Simulation summary

Q: What does r2SCAN give for ScZr3Ni8 (R3m)?
A: The nearest neighbours (Ni–Ni) is 2.42 Å, the nearest neighbours (Zr–Ni) is 2.79 Å and the nearest neighbours (Sc–Ni) is 2.81 Å.

Q: What does r2SCAN+rVV10 give for AuGeSb2 (I-42d)?
A: The mean Bader basin volume (Au) is 30.0 Å³, the mean Bader basin volume (Ge) is 25.1 Å³ and the mean Bader basin volume (Sb) is 30.2 Å³.